DFT results

We ran DFT (r2SCAN) on the neutral scandium vacancy (V_Sc) in ScFeGe in P4/nmm (24-atom host supercell) and found that its density of states within about 0.4 eV of the Fermi level is 0.536 states/eV per atom, its spin polarisation near the Fermi level is -22.35 %, its net spin moment of the cell is 22.94 μB and its largest spin moment on one atom is 2.907 μB.
When Nb2CSe2 in C2/m is calculated with HSE06+D3(BJ), the density of states within about 0.4 eV of the Fermi level is 0.189 states/eV per atom.
When Sc5Ge3 in P6_3/mcm is calculated with DFT (r2SCAN), the density of states within about 0.4 eV of the Fermi level is 0.579 states/eV per atom.
When silver replacing palladium (Ag_Pd) (site 3 of 3) in Sr2Pd4Sn3As in P-4m2 (sublattice concentration 1/16) is calculated with BEEF-vdW, the density of states within about 0.4 eV of the Fermi level is 0.484 states/eV per atom.
We ran DFT-PBEsol on Sn substituting for Nb in a sheet of PdNb2Te6 (1 in 6) and found that its density of states within about 0.4 eV of the Fermi level is 0.430 states/eV per atom.
We ran HSE06+D3(BJ) on ordered SnSTe0.75Se0.25 in Pm and found that its density of states within about 0.4 eV of the Fermi level is 0.078 states/eV per atom.
We ran optB88-vdW on HfTa in Pm-3m and found that its density of states within about 0.4 eV of the Fermi level is 1.696 states/eV per atom.
We ran r2SCAN-L on the neutral niobium vacancy (V_Nb) (site 3 of 3) in ZrNb3C3 in R3m (28-atom host supercell) and found that its density of states within about 0.4 eV of the Fermi level is 0.524 states/eV per atom.
We ran optB86b-vdW on a neutral Ta interstitial in Ta2W2Mo3P7 in P3m1 (56-atom cell) and found that its density of states within about 0.4 eV of the Fermi level is 0.412 states/eV per atom.
When BaRhIrSn2 in P4/nmm is calculated with DFT-PBEsol, the density of states within about 0.4 eV of the Fermi level is 0.667 states/eV per atom.
We ran vdW-DF3-opt1 on Sc2Se in Pnma and found that its density of states within about 0.4 eV of the Fermi level is 0.955 states/eV per atom.
We ran DFT-PBEsol on the neutral tin vacancy (V_Sn) (8-fold site) in Co5Ga3Sn2 in P2_1/m (40-atom host supercell) (remark: doubtful: it relaxed to a cell whose proportions differ from the given one's by over 8%) and found that its density of states within about 0.4 eV of the Fermi level is 1.089 states/eV per atom, its spin polarisation near the Fermi level is -17.06 %, its net spin moment of the cell is 5.543 μB and its largest spin moment on one atom is 0.993 μB.
When a neutral germanium-on-copper antisite (Ge_Cu) (site 2 of 3) in La2AgCu4Ge3 in P-4m2 (30-atom host supercell) is calculated with DFT (r2SCAN), the density of states within about 0.4 eV of the Fermi level is 0.405 states/eV per atom.
We ran DFT (r2SCAN) on Al substituting for Co in Co3N in P6322 (1 in 18) and found that its density of states within about 0.4 eV of the Fermi level is 0.844 states/eV per atom, its spin polarisation near the Fermi level is -53.89 %, its net spin moment of the cell is 19.7 μB and its largest spin moment on one atom is 1.463 μB.
When Mg3ZrIr4 in P4/mmm is calculated with r2SCAN+SOC, the density of states within about 0.4 eV of the Fermi level is 0.402 states/eV per atom.
When Al3B2N4P in Imm2 is calculated with DFT-PBEsol, the density of states within about 0.4 eV of the Fermi level is 0.087 states/eV per atom and the energy of mixing from B5N4P and Al5N4P in the Imm2 structure is 132.6 meV/atom.